Ir2CuAl4 (space group R-3m), (10-11) surface, 10.8 Å film by r²SCAN+D3(BJ)+SOC → E_vac − EF 4.21 eV
BaGe2YZn2 (11-20) surface (space group No. 164), slab thickness = 8.5 Å by GGA-PBEsol → theoretical bandgap 0.00 eV
AlGa3N4 (space group No. 160), neutral V_Ga (site 2 of 3), 32-site supercell by revTPSS → total spin moment ms of the cell 1 μB, maximum atom-resolved spin moment 0.519 μB
AlCo2Fe (space group No. 225), W_Al, 1 in every 8 substituted by LDA → ΔE_sub 2.01 eV
Ba2SiS4 (space group Ama2) by r²SCAN → cell length a 10.15 angstrom, unit-cell edge length b 10.66 angstrom, unit-cell parameter c 7.409 angstrom
Mg5Ag2Zn (space group Pbam) by HSE → D(E) averaged from about 0.4 eV below to about 0.4 eV above EF 0.253 states/eV per atom
AgAl2CuSe4 (100) surface (space group No. 121), slab thickness = 5.6 Å by MS0 → theoretical Eg^dir 1.185 eV
Hf2Au2In (space group P42/mnm) by MACE-MPA-0 (machine-learned potential) → compression modulus 133 GPa
CsRbSbTl (010) surface (space group No. 44), slab thickness = 6.2 Å by HSEsol → ionization potential 1.58 eV
AgCuHf2 (110) surface (space group No. 99), slab thickness = 11.7 Å by r²SCAN → theoretical bandgap 0.00 eV
Cd3Hg2Se2Te3 (space group No. 8) by HSEsol → theoretical bandgap 0.59 eV
Ga3InS6 (space group No. 1) by TASK → orientationally averaged effective hole mass (harmonic average) 1.137 m₀
Ti2MoAu (space group P4/mmm), neutral Au vacancy, 32-atom cell by HISS → D(E) averaged from about 0.4 eV below to about 0.4 eV above EF 0.559 states/eV per atom
dittmarite-type H2KNiO5P (100) surface, slab thickness = 5.5 Å by r²SCAN → magnetization M 0.20 μB per atom
Cs2NiBrCl5 (space group I4mm) by PBEsol+DMFT → maximum dynamically screened moment of a d shell in the paramagnetic state 0.032 μB, maximum instantaneous local moment of a d shell 1.164 μB
HfMgSc2 (space group No. 166), neutral V_Hf, 36-site supercell by HSE → D(E) averaged from about 0.4 eV below to about 0.4 eV above EF 0.825 states/eV per atom
Co4In5Ni (space group No. 123) by GGA-PBEsol → D(E) averaged from about 0.2 eV below to about 0.2 eV above EF 0.607 states/eV per atom, DOS spin polarization near EF 14.37 %, Voigt–Reuss–Hill shear modulus 57.78 GPa, modulus of elasticity (Hill average) 153.1 GPa, elastic tensor component C11 184.4 GPa, elastic tensor component C12 123.8 GPa
Ag5Cu4 (space group No. 69) by HSE → theoretical bandgap 0.00 eV
Na6OTe2 (10-10) surface (space group No. 164), slab thickness = 17.6 Å by HSE12s → CBM depth below vacuum 2.94 eV
MoN2W2Zr (110) surface (space group No. 99), slab thickness = 4.3 Å by optPBE-vdW (remark: doubtful) → D(E) averaged from about 0.2 eV below to about 0.2 eV above EF 0.920 states/eV per atom
Ru2IrCo (space group P-6m2) by GGA-PBEsol → elastic tensor component C13 189.7 GPa, elastic tensor component C33 603.8 GPa, elastic tensor component C44 131.0 GPa, maximum atom-resolved spin moment 0.981 μB, polycrystalline Poisson's ratio ν (Hill average) 0.282, isotropic aggregate VP 6.132 km/s
LaPdAuSn2 (space group P4/nmm) by r²SCAN → ΔEf -0.80 eV per atom
GeMnSr (100) surface (space group No. 129), slab thickness = 4.0 Å by HSE (remark: doubtful: it includes the strain energy of another functional's geometry) → surface energy σ 0.89 J/m2
Pd3PtTe8 (space group No. 12), neutral Pd_i, 36-site supercell by HISS → D(E) averaged from about 0.4 eV below to about 0.4 eV above EF 0.352 states/eV per atom
rubidium hexafluororuthenate(V) (space group No. 166), (11-20) face, slab thickness = 11.7 Å by r²SCAN → magnetization M 0.38 μB per atom
CrMn4Se8 (space group No. 166), Ge_Mn (site 1 of 2), 1 in every 8 substituted by HSE → total spin moment ms of the cell 31 μB, maximum atom-resolved spin moment 4.474 μB
Bi2CsPb2Rb (space group No. 44) by PET-OMAD-S (machine-learned potential) → average volume per atom 38.6 Å^3/atom
Mg6STe5 (space group C2/m) by PET-OMat-S (machine-learned potential) → compression modulus 48 GPa
WTi2O6 (space group P-31m) by PET-OMat-S (machine-learned potential) (remark: without LO-TO splitting) → top zone-centre optical mode 713 cm^-1
CaTaNb2O8 (space group Cm) by r²SCAN → theoretical bandgap 0.00 eV
RuCo2Ni (space group P-6m2), (11-20) surface, 7.7 Å film by HSE → theoretical bandgap 0.00 eV
Cl6GeTlV (space group No. 149), neutral H_i, 27-site supercell by WC → total spin moment ms of the cell 7 μB, maximum atom-resolved spin moment 2.285 μB